Pb2TiRuO6 (Pm, No. 6) / LDA (remark: doubtful: it includes the strain energy of another functional's geometry) / ΔE_mix vs. P21/m PbRuO3 and P21/m PbTiO3 33.89 meV/atom